Computed values

amorphous In-Ga-Zn oxide (In:Ga:Zn = 5:1:6), Zn atom (bonded to 4 O; 2.41 Å from the defect) at interstitial H (charge -1; as a hydroxyl; nearest metals Zn at 2.4 Å, Zn at 2.4 Å, Zn at 2.4 Å, Ga at 2.6 Å and In at 2.7 Å)
functional: r2SCAN
remark: not checked against measurements; a learned potential made the glass; it may ionize in a larger cell; metals trap two of the electrons, and in HSE06 such forms are almost never as stable as charge +1; includes a lasting rearrangement of the glass; without the cell's charged background, about 0.2 eV higher per unit of positive charge; with the core hole its sign may differ
initial-state Zn 1s binding-energy shift (relative to its element's mean in the defect-free film): 0.17 eV
initial-state Zn 1s binding-energy shift (relative to the same atom without the defect): 0.26 eV

a-InZnO (In:Zn = 1:2), Zn atom (bonded to 4 O; 3.51 Å from the defect) at an O vacancy with two H 4.1 and 4.2 Å away (charge 0; as two H on metals; the missing O was bonded to 4 In; the metals nearest to the vacant site are In at 2.3 Å, In at 2.6 Å, In at 2.6 Å, In at 2.8 Å and Zn at 3.0 Å)
functional: r2SCAN
remark: not checked against measurements; a learned potential made the glass; with the core hole its sign may differ
initial-state Zn 1s binding-energy shift (relative to its element's mean in the defect-free film): -0.05 eV
initial-state Zn 1s binding-energy shift (relative to the same atom without the defect): -0.05 eV

amorphous Ga-Zn oxide (Ga:Zn = 1:2), Zn atom (bonded to 4 O; 3.70 Å from the defect) at an O vacancy holding one H (charge -1; as H on metal; the missing O was bonded to 4 Zn; nearest metals Zn at 1.7 Å, Zn at 2.0 Å, Zn at 2.3 Å, Zn at 2.7 Å and Zn at 3.3 Å)
functional: r2SCAN
remark: not checked against measurements; a learned potential made the glass; it may ionize in a larger cell; metals trap two of the electrons, and in HSE06 such forms are almost never as stable as charge +1; includes a lasting rearrangement of the glass; without the cell's charged background, about 0.2 eV higher per unit of positive charge; with the core hole its sign may differ
initial-state Zn 1s binding-energy shift (relative to its element's mean in the defect-free film): -0.11 eV
initial-state Zn 1s binding-energy shift (relative to the same atom without the defect): -0.12 eV

a-InZnO (In:Zn = 1:3), Zn atom (bonded to 4 O; 3.69 Å from the defect) at an O vacancy holding one H (charge +1; as H on metal; the missing O was bonded to 1 In and 3 Zn; nearest metals Zn at 1.7 Å, Zn at 2.2 Å, In at 2.2 Å, Zn at 2.5 Å and Zn at 3.2 Å)
functional: r2SCAN
remark: not checked against measurements; a learned potential made the glass; without the cell's charged background, about 0.2 eV higher per unit of positive charge; with the core hole its sign may differ
initial-state Zn 1s binding-energy shift (relative to its element's mean in the defect-free film): 0.36 eV
initial-state Zn 1s binding-energy shift (relative to the same atom without the defect): 0.16 eV

In-Ga-Zn oxide (amorphous, 1:1:4 metal atomic ratio), Zn atom (bonded to 4 O; to 5 O without the defect; 2.23 Å from the defect) at an O vacancy (charge +2; the missing O was bonded to 2 In and 2 Zn; nearest metals Zn at 2.2 Å, Zn at 2.2 Å, Ga at 2.7 Å, In at 2.8 Å and In at 2.9 Å)
functional: r2SCAN
remark: not checked against measurements; a learned potential made the glass; without the cell's charged background, about 0.2 eV higher per unit of positive charge; with the core hole its sign may differ
initial-state Zn 1s binding-energy shift (relative to its element's mean in the defect-free film): 0.04 eV
initial-state Zn 1s binding-energy shift (relative to the same atom without the defect): -0.14 eV

a-GaZnO (Ga:Zn = 2:1), Zn atom (bonded to 4 O; 2.60 Å from the defect) at interstitial H (charge +1; as a hydroxyl; nearest metals Ga at 2.3 Å, Ga at 2.4 Å, Ga at 2.6 Å, Zn at 2.6 Å and Zn at 3.0 Å)
functional: r2SCAN
remark: not checked against measurements; a learned potential made the glass; without the cell's charged background, about 0.2 eV higher per unit of positive charge; with the core hole its sign may differ
initial-state Zn 1s binding-energy shift (relative to its element's mean in the defect-free film): 0.10 eV
initial-state Zn 1s binding-energy shift (relative to the same atom without the defect): 0.27 eV

In-Ga-Zn oxide (amorphous, 2:1:3 metal atomic ratio), Zn atom (bonded to 4 O; to 5 O without the defect; 2.65 Å from the defect) at interstitial H (charge -1; as a hydroxyl; nearest metals Zn at 2.3 Å, In at 2.5 Å, Zn at 2.6 Å, In at 2.8 Å and In at 2.8 Å)
functional: r2SCAN
remark: not checked against measurements; a learned potential made the glass; it may ionize in a larger cell; metals trap two of the electrons, and in HSE06 such forms are almost never as stable as charge +1; without the cell's charged background, about 0.2 eV higher per unit of positive charge; with the core hole its sign may differ
initial-state Zn 1s binding-energy shift (relative to its element's mean in the defect-free film): 0.17 eV
initial-state Zn 1s binding-energy shift (relative to the same atom without the defect): 0.45 eV

a-InZnO (In:Zn = 1:1), Zn atom (bonded to 4 O; 3.23 Å from the defect) at an O vacancy holding one H (charge -1; as H on metal; the missing O was bonded to 3 In; nearest metals In at 2.1 Å, In at 2.2 Å, In at 2.3 Å, Zn at 3.1 Å and Zn at 3.2 Å)
functional: r2SCAN
remark: not checked against measurements; a learned potential made the glass; it may ionize in a larger cell; metals trap two of the electrons, and in HSE06 such forms are almost never as stable as charge +1; without the cell's charged background, about 0.2 eV higher per unit of positive charge; with the core hole its sign may differ
initial-state Zn 1s binding-energy shift (relative to its element's mean in the defect-free film): 0.07 eV
initial-state Zn 1s binding-energy shift (relative to the same atom without the defect): -0.02 eV

In-Ga-Zn oxide (amorphous, 3:1:2 metal atomic ratio), Zn atom (bonded to 5 O; 3.75 Å from the defect) at an O vacancy holding two H (charge 0; as two H on metals; the missing O was bonded to 2 In, 1 Ga and 1 Zn; nearest metals In at 2.0 Å, In at 2.2 Å, Ga at 2.3 Å, Zn at 2.8 Å and Ga at 3.3 Å)
functional: r2SCAN
remark: not checked against measurements; a learned potential made the glass; includes a lasting rearrangement of the glass; with the core hole its sign may differ
initial-state Zn 1s binding-energy shift (relative to its element's mean in the defect-free film): 0.25 eV
initial-state Zn 1s binding-energy shift (relative to the same atom without the defect): 0.13 eV

a-GaZnO (Ga:Zn = 5:1), Zn atom (with a share of the trapped electrons; neighbours O at 1.95, 2.05 and 2.06 Å; nearest metal Ga at 2.46 Å; 4.11 Å from the defect) at interstitial H (charge -1; as a hydroxyl; nearest metals Ga at 2.4 Å, Ga at 2.5 Å, Zn at 2.8 Å, Ga at 2.9 Å and Ga at 3.0 Å)
functional: r2SCAN
remark: not checked against measurements; a learned potential made the glass; metals trap two of the electrons; includes a lasting rearrangement of the glass; without the cell's charged background, about 0.2 eV higher per unit of positive charge; with the core hole its sign may differ
initial-state Zn 1s binding-energy shift (relative to its element's mean in the defect-free film): 0.45 eV
initial-state Zn 1s binding-energy shift (relative to the same atom without the defect): 0.57 eV

In-Ga-Zn oxide (amorphous, 1:3:6 metal atomic ratio), Zn atom (with a share of the trapped electrons; neighbours O at 2.02, 2.03 and 2.05 Å; nearest metal Zn at 2.43 Å; 2.4 Å from the defect) at an O vacancy (charge 0; the missing O was bonded to 1 Ga and 3 Zn; nearest metals Zn at 1.5 Å, Ga at 2.2 Å, Zn at 2.4 Å, Zn at 2.6 Å and Ga at 3.1 Å)
functional: r2SCAN
remark: not checked against measurements; a learned potential made the glass; it may ionize in a larger cell; with the core hole its sign may differ
initial-state Zn 1s binding-energy shift (relative to its element's mean in the defect-free film): 0.67 eV
initial-state Zn 1s binding-energy shift (relative to the same atom without the defect): -0.03 eV

a-GaZnO (Ga:Zn = 1:5), Zn atom (bonded to 3 O and 1 H; to 4 O without the defect; 1.73 Å from the defect) at an O vacancy holding two H (charge +2; as one H on metal and a hydroxyl; the missing O was bonded to 1 Ga and 3 Zn; nearest metals Ga at 1.7 Å, Zn at 2.1 Å, Zn at 2.1 Å, Zn at 2.3 Å and Zn at 3.4 Å)
functional: r2SCAN
remark: not checked against measurements; a learned potential made the glass; without the cell's charged background, about 0.2 eV higher per unit of positive charge; with the core hole its sign may differ
initial-state Zn 1s binding-energy shift (relative to its element's mean in the defect-free film): 0.62 eV
initial-state Zn 1s binding-energy shift (relative to the same atom without the defect): 0.74 eV

amorphous In-Ga-Zn oxide (In:Ga:Zn = 1:4:1), Zn atom (bonded to 4 O; 2.88 Å from the defect) at an O vacancy holding two H (charge 0; as two H on metals; the missing O was bonded to 3 Ga; nearest metals Ga at 2.1 Å, Ga at 2.3 Å, Ga at 2.9 Å, Zn at 3.0 Å and Ga at 3.2 Å)
functional: r2SCAN
remark: not checked against measurements; a learned potential made the glass; includes a lasting rearrangement of the glass; with the core hole its sign may differ
initial-state Zn 1s binding-energy shift (relative to its element's mean in the defect-free film): -0.09 eV
initial-state Zn 1s binding-energy shift (relative to the same atom without the defect): -0.04 eV

In-Ga-Zn oxide (amorphous, 2:1:1 metal atomic ratio), Zn atom (bonded to 4 O; 3.03 Å from the defect) at an O vacancy with one H 2.9 Å away (charge -1; as H on metal; the missing O was bonded to 2 In, 1 Ga and 1 Zn; the metals nearest to the vacant site are Ga at 1.6 Å, In at 1.9 Å, Zn at 2.3 Å, In at 2.3 Å and Zn at 3.0 Å)
functional: r2SCAN
remark: not checked against measurements; a learned potential made the glass; it may ionize in a larger cell; metals trap two of the electrons, and in HSE06 such forms are almost never as stable as charge +1; without the cell's charged background, about 0.2 eV higher per unit of positive charge; with the core hole its sign may differ
initial-state Zn 1s binding-energy shift (relative to its element's mean in the defect-free film): 0.30 eV
initial-state Zn 1s binding-energy shift (relative to the same atom without the defect): -0.09 eV

a-InZnO (In:Zn = 1:5), Zn atom (bonded to 4 O; 3.57 Å from the defect) at an O vacancy holding one H (charge -1; as H on metal; the missing O was bonded to 2 In and 1 Zn; nearest metals In at 1.7 Å, Zn at 1.8 Å, In at 2.6 Å, Zn at 2.8 Å and In at 3.0 Å)
functional: r2SCAN
remark: not checked against measurements; a learned potential made the glass; it may ionize in a larger cell; metals trap two of the electrons, and in HSE06 such forms are almost never as stable as charge +1; without the cell's charged background, about 0.2 eV higher per unit of positive charge; with the core hole its sign may differ
initial-state Zn 1s binding-energy shift (relative to its element's mean in the defect-free film): -0.12 eV
initial-state Zn 1s binding-energy shift (relative to the same atom without the defect): -0.04 eV

In-Ga-Zn oxide (amorphous, 4:1:1 metal atomic ratio), Zn atom (bonded to 3 O; to 4 O without the defect; 2.43 Å from the defect) at interstitial H (charge -1; as a hydroxyl; nearest metals Zn at 2.4 Å, In at 2.5 Å, Zn at 2.7 Å, In at 2.8 Å and In at 3.0 Å)
functional: r2SCAN
remark: not checked against measurements; a learned potential made the glass; it may ionize in a larger cell; metals trap two of the electrons, and in HSE06 such forms are almost never as stable as charge +1; without the cell's charged background, about 0.2 eV higher per unit of positive charge; with the core hole its sign may differ
initial-state Zn 1s binding-energy shift (relative to its element's mean in the defect-free film): 0.79 eV
initial-state Zn 1s binding-energy shift (relative to the same atom without the defect): 0.60 eV

In-Ga-Zn oxide (amorphous, 1:2:1 metal atomic ratio), Zn atom (bonded to 4 O; 2.83 Å from the defect) at interstitial H (charge -1; as a hydroxyl; nearest metals Zn at 2.3 Å, Zn at 2.4 Å, Ga at 2.6 Å, Zn at 2.8 Å and Ga at 3.1 Å)
functional: r2SCAN
remark: not checked against measurements; a learned potential made the glass; metals trap two of the electrons, and in HSE06 such forms are almost never as stable as charge +1; without the cell's charged background, about 0.2 eV higher per unit of positive charge; with the core hole its sign may differ
initial-state Zn 1s binding-energy shift (relative to its element's mean in the defect-free film): -0.12 eV
initial-state Zn 1s binding-energy shift (relative to the same atom without the defect): -0.18 eV

amorphous In-Ga-Zn oxide (In:Ga:Zn = 1:3:2), Zn atom (bonded to 4 O; 3.73 Å from the defect) at an O vacancy holding one H (charge -1; as H on metal; the missing O was bonded to 2 Ga and 1 Zn; nearest metals Ga at 1.5 Å, Ga at 1.7 Å, Zn at 2.3 Å, Ga at 3.2 Å and Ga at 3.3 Å)
functional: r2SCAN
remark: not checked against measurements; a learned potential made the glass; metals trap two of the electrons, and in HSE06 such forms are almost never as stable as charge +1; without the cell's charged background, about 0.2 eV higher per unit of positive charge; with the core hole its sign may differ
initial-state Zn 1s binding-energy shift (relative to its element's mean in the defect-free film): -0.38 eV
initial-state Zn 1s binding-energy shift (relative to the same atom without the defect): 0.06 eV

amorphous InGaZnO4 (a-InGaZnO4), Zn atom (bonded to 4 O; 3.58 Å from the defect) at an O vacancy with one H 2.1 Å away (charge -1; as H on metal; the missing O was bonded to 1 Ga and 2 Zn; the metals nearest to the vacant site are Zn at 1.4 Å, Ga at 1.6 Å, Zn at 2.8 Å, Zn at 3.4 Å and Zn at 3.6 Å)
functional: r2SCAN
remark: not checked against measurements; a learned potential made the glass; metals trap two of the electrons, and in HSE06 such forms are almost never as stable as charge +1; without the cell's charged background, about 0.2 eV higher per unit of positive charge; with the core hole its sign may differ
initial-state Zn 1s binding-energy shift (relative to its element's mean in the defect-free film): 0.40 eV
initial-state Zn 1s binding-energy shift (relative to the same atom without the defect): -0.05 eV

a-GaZnO (Ga:Zn = 1:1), Zn atom (bonded to 4 O; 3.71 Å from the defect) at an O vacancy (charge 0; the missing O was bonded to 2 Ga and 1 Zn; nearest metals Ga at 1.7 Å, Zn at 1.9 Å, Ga at 2.9 Å, Ga at 3.0 Å and Ga at 3.6 Å)
functional: r2SCAN
remark: not checked against measurements; a learned potential made the glass; includes a lasting rearrangement of the glass; with the core hole its sign may differ
initial-state Zn 1s binding-energy shift (relative to its element's mean in the defect-free film): 0.23 eV
initial-state Zn 1s binding-energy shift (relative to the same atom without the defect): 0.49 eV

amorphous In-Ga-Zn oxide (In:Ga:Zn = 3:2:1), Zn atom (bonded to 4 O; 3.46 Å from the defect) at interstitial H (charge -1; as H on metal; nearest metals Ga at 1.6 Å, Ga at 2.9 Å, In at 3.0 Å, Zn at 3.5 Å and Ga at 3.5 Å)
functional: r2SCAN
remark: not checked against measurements; a learned potential made the glass; usually not the lowest form at this charge; without the cell's charged background, about 0.2 eV higher per unit of positive charge; with the core hole its sign may differ
initial-state Zn 1s binding-energy shift (relative to its element's mean in the defect-free film): -0.06 eV
initial-state Zn 1s binding-energy shift (relative to the same atom without the defect): 0.08 eV

In-Ga-Zn oxide (amorphous, 2:1:2 metal atomic ratio), Zn atom (bonded to 3 O; to 4 O without the defect; 2.31 Å from the defect) at an O vacancy (charge 0; the missing O was bonded to 2 In and 1 Zn; nearest metals In at 1.9 Å, Zn at 2.3 Å, Zn at 2.6 Å, In at 2.7 Å and Zn at 3.2 Å)
functional: r2SCAN
remark: not checked against measurements; a learned potential made the glass; it may ionize in a larger cell; with the core hole its sign may differ
initial-state Zn 1s binding-energy shift (relative to its element's mean in the defect-free film): 0.21 eV
initial-state Zn 1s binding-energy shift (relative to the same atom without the defect): 0.28 eV

a-InZnO (In:Zn = 2:1), Zn atom (bonded to 4 O; 3.57 Å from the defect) at an O vacancy (charge 0; the missing O was bonded to 3 In; nearest metals In at 1.6 Å, In at 2.0 Å, In at 2.1 Å, Zn at 3.6 Å and Zn at 3.6 Å)
functional: r2SCAN
remark: not checked against measurements; a learned potential made the glass; with the core hole its sign may differ
initial-state Zn 1s binding-energy shift (relative to its element's mean in the defect-free film): -0.05 eV
initial-state Zn 1s binding-energy shift (relative to the same atom without the defect): 0.00 eV

In-Ga-Zn oxide (amorphous, 3:1:1 metal atomic ratio), Zn atom (bonded to 4 O; 3.66 Å from the defect) at an O vacancy (charge 0; the missing O was bonded to 2 In and 2 Zn; nearest metals Zn at 1.6 Å, Zn at 1.8 Å, In at 1.8 Å, In at 2.5 Å and Zn at 3.7 Å)
functional: r2SCAN
remark: not checked against measurements; a learned potential made the glass; with the core hole its sign may differ
initial-state Zn 1s binding-energy shift (relative to its element's mean in the defect-free film): 0.10 eV
initial-state Zn 1s binding-energy shift (relative to the same atom without the defect): 0.10 eV

In-Ga-Zn oxide (amorphous, 10:1:1 metal atomic ratio), Zn atom (neighbours O at 1.91, 1.98, 2.00 and 2.10 Å; nearest metal In at 3.00 Å), pristine, quenched model 7
functional: r2SCAN
remark: not checked against measurements; a learned potential made the glass
initial-state Zn 1s binding-energy shift (relative to its element's mean in the defect-free film): 0.04 eV

In-Ga-Zn oxide (amorphous, 5:1:3 metal atomic ratio), Zn atom (bonded to 4 O; 4.00 Å from the defect) at an O vacancy holding one H (charge +1; as H on metal; the missing O was bonded to 3 In and 1 Zn; nearest metals Zn at 1.9 Å, In at 2.1 Å, In at 2.2 Å, In at 2.8 Å and Zn at 3.0 Å)
functional: r2SCAN
remark: not checked against measurements; a learned potential made the glass; without the cell's charged background, about 0.2 eV higher per unit of positive charge; with the core hole its sign may differ
initial-state Zn 1s binding-energy shift (relative to its element's mean in the defect-free film): 0.23 eV
initial-state Zn 1s binding-energy shift (relative to the same atom without the defect): 0.10 eV